{"formula": "KNa2TlBrCl3", "sg": "Pm", "xc": "PET-OMat-S+D3(BJ) (machine-learned potential)", "E_f [eV/atom]": -1.82}